Simulation summary

clean InSb(110) surface, reaction Zn(C2H5)2(g) → ZnC2H5* + C2H5* (dissociative adsorption; ZnC2H5 goes to the Sb atom and C2H5 to the In atom) at two bonded surface atoms (bare In and bare Sb), surface cell area 1.80 nm² / r²SCAN+rVV10 / length of the new Zn-Sb bond in the product 2.51 Å / length of the new C-In bond in the product 2.20 Å
cubic perovskite strontium titanium oxide, substitutional rhodium impurity at the titanium site / DD-RSH-CAM (remark: less sure for a partly filled d or f shell; a charge may not be stable; the carriers may be the host's own) / transition level above valence band (+3/+2) 0.70 eV / transition level below conduction band (+3/+2) 3.57 eV
amorphous InGaO_x (In/Ga = 1/2), In atom (bonded to 5 O at 2.11 to 2.18 Å), melt-quench model no. 8, without defects / r²SCAN with semicore states (remark: such values missed their lab check, which had only other elements; a learned potential made the glass) / quadrupole coupling C_Q of ¹¹⁵In 293 MHz
amorphous Ga-Zn oxide (Ga:Zn = 1:5), O atom (bonded to 1 Ga and 3 Zn; 3.32 Å from the defect) at interstitial H (charge +1; as a hydroxyl; nearest metals Zn at 2.5 Å, Zn at 2.5 Å, Ga at 2.7 Å, Zn at 2.9 Å and Zn at 3.3 Å) / HSE06 on r²SCAN geometries (remark: such values missed their lab check; a learned potential made the glass; the sign means little, as η is near 1) / quadrupole coupling C_Q of ¹⁷O -2.73 MHz
single Zr atom adsorbed on Ru(0001) with a monolayer of H in the fcc hollow sites / rev-vdW-DF2 (remark: the same calculation in r2SCAN+rVV10 missed its lab check on metal adatoms) / adsorption energy from the free atom (negative if bound) -6.359 eV
m-zirconium oxide, niobium-yttrium pair (Nb_Zr–Y_Zr), lowest-energy configuration for each charge state / HSEsol (remark: not checked against measurements) / transition level above valence band (+1/0) 0.30 eV / pressure coefficient of the transition level's height above the valence band (+1/0) 7 meV/GPa / pressure coefficient of the transition level's depth below the conduction band (+1/0) 0 meV/GPa
wurtzite GaN (space group P63mc), Pb on Ga's site, charge +1 / r²SCAN + T-matrix (remark: not checked against measurements; the defect's scattering is probably a little low; a charged defect's resonance can depend on the cell's size) / lowest resonant phonon-scattering frequency (sharp or broad, from the scattering phase shifts) 2.9 THz
wurtzite zinc monoxide, substitutional arsenic impurity at the oxygen site, M_tot = 2 μ_B at q = +1, M_tot = 1 μ_B at q = 0 / HISS + one-dimensional multiphonon theory with HSE06 coupling (remark: the carrier changes its orbital on the way; from an extrapolated curve; other routes probably dominate; such values missed their lab check badly, and real capture can be far faster) / direct multiphonon capture cross-section at 300 K (electron capture at charge +1) 6.1e-18 cm²
O-vacancy defect in an a-In-Sn-O film composition of In:Sn = 1:1 (atomic), averaged over sites / DFT-HSE06 (remark: a learned potential made the glass; probably too shallow; leaves out levels buried in the valence band, so may be too shallow; some of its traps are shallow in r2SCAN, and may ionise in a larger cell) / filled Kohn-Sham defect level relative to the conduction band minimum (charge 0) -0.97 eV
(0001) face of AlN with three quarters of its outermost aluminum atoms bound to OH and the remainder to H2O, Hf atom (in C8H26HfN4; bonded to 4 N, and to O of the surface) of reacted Hf(NMe2)4 (turned into C8H26HfN4 (with H2 from the slab, on O)), 1.00 nm⁻² coverage / PBEsol ΔSCF on r²SCAN+rVV10 geometries (remark: not checked against measurements; the slab has an unscreened polarization field; the surface is metastable, as it has a lower form; other products may be lower; less sure for a transition metal in a compound) / core-level Hf 4f7/2 binding-energy shift (relative to Hf bonded to 4 N in gaseous Hf(NMe2)4) 1.66 eV
α-cristobalite SiO2(101) surface with a single-silanol density of 4.9 nm⁻², reaction O-Mn(EtCp)* + NH3 → O-Mn(NH2)* + EtCpH (co-reactant's ligand exchange; following O-H* + Mn(EtCp)2 → O-Mn(EtCp)* + EtCpH; the grafted Mn is bonded to one O and one OH of the surface), surface cell area 1.63 nm² / r²SCAN+rVV10 / zero-point correction to the activation barrier (from the adsorbed state) -0.15 eV / zero-point correction to the transition-state energy (relative to the separated reactants) -0.05 eV / zero-point correction to the adsorption energy before reaction 0.10 eV
reaction Ni(tmeda)Cl* + Al(CH3)3Cl* → Ni(tmeda)(CH3)Cl* + Al(CH3)2Cl* on Al/Ni-terminated NiAl(110), tmeda: tetramethylethylenediamine / harmonic transition-state theory on optB88-vdW//rev-vdW-DF2 (remark: the same calculation in rev-vdW-DF2 missed its lab check on barriers; a bond is so stretched that an adsorbate may be little more than its pieces; only an estimate, as no saddle converged; further bonds break past the saddle) / log10 of the backward rate constant in s⁻¹ (300 °C, per site at unit coverages) 5.9
CH3CH2CH3* → CH3CHCH3* + H* on the Ni/Si-terminated NiSi(010) surface (lattice parameters b < a < c) / optB88-vdW//rev-vdW-DF2 (remark: not checked against measurements) / reaction energy (each species adsorbed separately) -0.48 eV
amorphous phase of Ru30W45N25, quenched from the melt / DFT-PBEsol (remark: a learned potential made the glass) / density of states at the Fermi level 0.59 states/(eV atom)
porous low-k organosilicate glass (SiCOH) with two methyl groups per three Si atoms (simulated as Si27C18O45H54), reaction Si-O + CH3OH → Si-OCH3 + H-O of one molecule with one Si-O bond, minimum encountered when sampling such bonds / r²SCAN on r²SCAN+rVV10 geometries (remark: the same calculation in r2SCAN+rVV10 missed its lab check on reaction energies; the glass is a bond-switching model) / reaction energy (from the free gas and the empty glass, negative if favourable) -0.25 eV
Ruddlesden-Popper Ca5Sn4O13, stress-free, space group Cmc21, the ideal Ruddlesden-Popper cell's axes a ≤ b / DFT-PBEsol (remark: the same calculation in PBEsol on the r2SCAN+rVV10 structure missed its lab check) / optical permittivity along a 4.27 / optical permittivity along b 4.27 / optical permittivity along c 4.20
gas-phase silylation MoH2Cp2 + SiHCl3 → MoH(SiCl3)Cp2 + H2 / transition-state theory with Eckart tunneling on PW6B95-D3(BJ)//ωB97X-D3(BJ) (remark: not checked against measurements; part of the path wasn't followed, so the barrier may be higher) / log10 of the rate constant in cm³ molecule⁻¹ s⁻¹ (100 °C, high-pressure limit) -33.4 / log10 of the rate constant in cm³ molecule⁻¹ s⁻¹ (200 °C, high-pressure limit) -29.3 / log10 of the rate constant in cm³ molecule⁻¹ s⁻¹ (300 °C, high-pressure limit) -26.5 / log10 of the rate constant in cm³ molecule⁻¹ s⁻¹ (400 °C, high-pressure limit) -24.6
SiH3Cl* → SiH3* + Cl* on I-precovered, Si-terminated NbSi2(10-12) (5.2 I/nm²), 1.53 nm² surface supercell / harmonic transition-state theory on RPBE//rev-vdW-DF2 (remark: the layer rearranges into a higher form than its reference, and a lower one may exist; an adsorbed state may be short-lived; the saddle has no imaginary mode on a rigid slab; the surface itself rearranges) / log10 of the backward rate constant in s⁻¹ (300 °C, per site at unit coverages) 1.7
the reaction Rh(Me-amd)(CO)2* → Rh(Me-amd)(CO)* + CO* on Rh(111) precovered with 11.4 Al per nm², 1.57 nm² cell, Me-amd: N,N'-dimethylacetamidinate / r²SCAN+rVV10//rev-vdW-DF2 (remark: the same calculation in rev-vdW-DF2 missed its lab check on clean surfaces' barriers; the layer has a lower arrangement that the search missed; the barrier may be far too high, as the path may not begin at the reactant's lowest pose; the surface itself rearranges; the search may have missed a lower arrangement of the layer; only an estimate, as no saddle converged; the slab's lower magnetic state isn't used) / energy of the transition state relative to the gas-phase reactant -3.78 eV
monoclinic HfO2 (space group P21/c), Al on Hf's site next to Ta on Hf's site, charge +1, spin 1/2, about C1 symmetry, nucleus: O with 1 Al at 1.84 Å and 2 Hf at 2.04 to 2.14 Å, 2.64 Å from the atom with the most spin / DFT-HSE06 (remark: a lower, rearranged state exists) / net p spin on the atom (in its PAW sphere) 0.037 electrons
near-interface Si vacancy in HfO2/Si(001), 3.0 Å into the Si from interface 2, the lower (001) face of Si against HfO2, at a site bonded to 4 Si, Fermi level at the VBM of Si, against Si / DFT-r2SCAN (remark: one site in one model; a broken-symmetry spin state; not checked against measurements) / formation energy (charge 0) 3.60 eV
the reaction Ir(EtCp)* → Ir* + (EtCp)* on Ir(100) / r²SCAN+rVV10//rev-vdW-DF2 (remark: this method puts whole depositions too far uphill) / reaction energy (each species adsorbed separately) 0.00 eV
reaction Ti(NH3)CpCl* → Ti(NH3)(Cp)* + Cl* on N/Ti-terminated TiN(100) / RPBE//rev-vdW-DF2 (remark: the top lies below the separated reactants or products) / activation barrier from the adsorbed reactant 0.64 eV
zinc-blende ZnSe (space group F-43m), vacancy of Se next to interstitial H, charge +1, atom: Se with 4 Zn at 2.37 to 2.49 Å, 4.0 Å from the defect / DFT-r2SCAN / Bader charge of Se (ground state) -0.79 e / change in the Bader charge of Se (from the perfect crystal) 0.01 e
amorphous Al2O3 surface at a coverage of 7.2 OH per nm², C atom (bonded to 2 H, N and C; one of 6 alike) of intact adsorbed Ta(NtBu)(NEt2)3, 0.45 nm⁻² coverage / r²SCAN on r²SCAN+rVV10 geometries (remark: one small patch, and a learned potential made the glass; the surface is metastable, as it has a lower form; at best metastable, as a reacted form is lower) / Bader charge of C (ground state) 0.47 e / Bader charge of C (with the core hole, counting its charge) -0.74 e / adsorbate's gain of Bader electrons with the core hole (which overstates the charge transfer) 0.05 / range of the initial-state C 1s shifts over the like atoms (highest less lowest) 0.47 eV
tungsten monocarbide (space group P-6m2), self-supporting film (orientation (10-10), thickness 3.03 nm), 24-atomic-layer slab, asymmetrically terminated, topmost layer C, 300 K, J ∥ [0001] / DFT-r2SCAN (remark: not checked against measurements; magnetic here, unlike the bulk, perhaps spuriously; functionals differ widely on its moments; another spin state competes) / ballistic conductance per width 14.0 G₀/nm / ballistic conductance per cross-sectional area 0.359 ×10¹⁵ S/m² / ratio to the bulk's ballistic conductance per area 1.62 / ratio to the bulk's conductivity (at the same constant relaxation time) 1.37 / share of the ballistic conductance in the majority spin channel 48 %
amorphous 2:1:1 indium-gallium-zinc oxide, In atom (neighbours O at 2.08, 2.15, 2.18, 2.18, 2.22 and 2.30 Å; nearest metal Zn at 2.93 Å; 4.99 Å from the defect) at an O vacancy holding one H (charge 0; as H on metal; the missing O was bonded to 2 In and 1 Ga; nearest metals In at 1.7 Å, Ga at 2.0 Å, In at 2.2 Å, Zn at 3.8 Å and In at 3.9 Å) / LAK on r²SCAN geometries (remark: a learned potential made the glass; it may ionize in a larger cell; this form is never the stable one in HSE06) / net s spin on the atom (in its PAW sphere) 0.001 electrons / net p spin on the atom (in its PAW sphere) 0.000 electrons / net d spin on the atom (in its PAW sphere) 0.000 electrons
polar orthorhombic (Pca21) Hf0.5Zr0.5O2 with uncompensated vacancies on 1.56% of the O sites, (111) film at -2% biaxial strain, one quasi-random Hf16Zr16O63 cell, uniform polarization reversal through the tetragonal structure / DFT-r2SCAN (remark: not checked against measurements) / switching barrier 50.3 meV per formula unit / energy of the reversed state relative to the start, with the dopants left in place 2.8 meV per formula unit / spontaneous polarization (half the charge switched along c) 56.7 μC/cm²
amorphous Ga2O3, Ga atom (bonded to 4 O; 3.90 Å from the defect) at an O vacancy holding two H (charge +2; as one H on metal and a hydroxyl; the missing O was bonded to 3 Ga; nearest metals Ga at 1.8 Å, Ga at 1.9 Å, Ga at 2.3 Å, Ga at 3.0 Å and Ga at 3.7 Å) / DFT-r2SCAN (remark: such values missed their lab check; a learned potential made the glass) / quadrupole coupling C_Q of ⁷¹Ga 19.3 MHz / field-gradient asymmetry η 0.32
Co(tmeda)Cl2 adsorbed on Co/Si-terminated CoSi(100) precovered with 20.5 Co per nm², 1.56 nm² cell, tmeda: tetramethylethylenediamine / RPBE//rev-vdW-DF2 (remark: the same calculation in rev-vdW-DF2 missed its lab check on clean surfaces; may include the slab's own magnetism; an adsorbed state may be short-lived; it may split as it lands) / adsorption energy (negative if bound) -1.09 eV
one substitutional hafnium atom on the titanium sublattice 2.8 Å beneath the Si/Ti-terminated (131) facet of TiSi2 in the C54 structure, axes chosen so that a < b < c / r²SCAN+rVV10 on rescaled rev-vdW-DF2 geometries (remark: the same calculation in rev-vdW-DF2 missed its lab check on pure metals) / substitution energy (Hf taken from solid Hf, Ti returned to solid Ti) 0.31 eV / segregation energy (from the like site 4.6 Å deep, negative if this site is favored) -0.04 eV
amorphous 3:2:1 indium-gallium-zinc oxide, Zn atom (bonded to 5 O at 1.89 to 2.48 Å), melt-quench model no. 8, without defects / LAK on r²SCAN geometries (remark: such values missed their lab check; a learned potential made the glass) / quadrupole coupling C_Q of ⁶⁷Zn -33.6 MHz